Computed values

Formula	Symmetry	Case	Method	Remark	Result	measured
SnGe₃Se₄	Pm	-	r2SCAN+rVV10	-	average volume per atom 25 Å3/atom	-
intermetallic Ru₃Ga	I4/mmm	-	GGA-PBEsol	-	lowest ω_opt(Γ) (< 0 if imaginary) 115.4 cm⁻¹	-
monoclinic InTaO₄	-	+1% (001) biaxial strain	GGA-PBEsol	-	lowest ω_opt(Γ) (< 0 if imaginary) 103.5 cm⁻¹	-
CuGa₃Sb₂Te₂	P4̄m2	-	B1WC	-	calculated lowest direct bandgap 0.704 eV	-
SrPdCuGe₂ (strontium palladium copper germanide)	I4̄m2	-	GGA-PBEsol	-	density of states N(E) averaged over approximately EF ± 0.2 eV 0.477 states/eV per atom; VRH shear modulus G 34.75 GPa; Hill Young's modulus EH 91.81 GPa; C11 144.8 GPa; C12 40.49 GPa; C13 68.80 GPa	-
Si₉C	R3m	-	r²SCAN	-	unit cell dimension a 3.712 Å; length of lattice vector c 45.78 Å; density ρ 2.414 g/cm3; average nearest-neighbour interatomic distance 2.217 Å	-
CsKHfF₆ (cesium potassium hafnium fluoride)	P312	-	MS-PBEl	-	electron band mass 0.63 m_e	-
ZrSn₂S₃Se₃	P3m1	uniaxially strained by +0.75% along [112̄0]	evGW0@r2SCAN	-	calculated energy band gap 1.4 eV	-
intermetallic ZrSn₂	I4/mcm	-	vdW-DF2	-	calculated energy band gap 0.0 eV	-
La₃YO₄F₄	I4mm	-	HSE06	doubtful: it includes the strain energy of another functional's geometry	mixing enthalpy with respect to P4/nmm YOF and P4/nmm LaOF 16.88 meV per atom	-
Hf3Nb5Ru4	I4/mmm	+2% uniaxial strain along [001]	r²SCAN	-	lowest ω_opt(Γ) (< 0 if imaginary) 77.84 cm⁻¹	-
intermetallic ScPt₂Ag	P4/mmm	-	HSE06	-	average volume per atom 17 Å3/atom	-
NaO (sodium oxide)	P4₂/mnm	-	DD-RSH-CAM	-	calculated energy band gap 7.0 eV	-
intermetallic Ru₂IrNi₂Al₅	P4mm	uniaxially strained by +1.5% along [100]	r2SCAN-L	-	density of states N(E) averaged over approximately EF ± 0.2 eV 0.414 states/eV per atom	-
intermetallic RhLi₂Ga	P4/mmm	-	RPA@r2SCAN	-	E_f -0.4 eV/atom	-
Al₂NP	Pmc2₁	uniaxially strained by -3% along [010]	r²SCAN	-	calculated lowest direct bandgap 1.333 eV	-
TiW2NbC4	Pmm2	-	optPBE-vdW	-	density of states N(E) averaged over approximately EF ± 0.2 eV 0.402 states/eV per atom	-
InGa3As4	I-42m	-	GW (G0W0@r2SCAN)	-	calculated energy band gap 1.1 eV	In0.25Ga0.75As (alloy, F-43m): band gap = 1.18 eV (film, strained on GaAs, optical measurement)
Au3CuAg2	C2/m	+3% uniaxial strain along [010], other dimensions held	HSE12s+SOC	-	calculated energy band gap 0.0 eV	-
HgGa4P4Se	R3m	+0.75% biaxial strain in the (0001) plane	GGA-PBEsol	-	average volume per atom 22 Å3/atom	-
Cd₃Se₂Te	P3m1	-1.5% (0001) biaxial strain	HSE06	-	unit cell dimension a 4.378 Å; length of lattice vector c 22.05 Å; density ρ 5.652 g/cm3; average nearest-neighbour interatomic distance 2.679 Å; minimum distance from Cd to its nearest neighbors 2.650 Å; maximum distance from Cd to its first-shell neighbors 2.835 Å	-
Ba₂TiSnSe₆ (barium titanium tin selenide)	Fm3̄m	-	mBEEF	-	average volume per atom 28 Å3/atom	-
intermetallic MgNi₂Ga	P4/mmm	at the lattice parameters of MgPd₂Ga	SOGGA	-	calculated energy band gap 0.0 eV	-
MgHgS₂ (magnesium mercury sulfide)	R3m	-	TASK	-	direction-averaged hole mass mh (harmonic mean) 0.474 m_e	-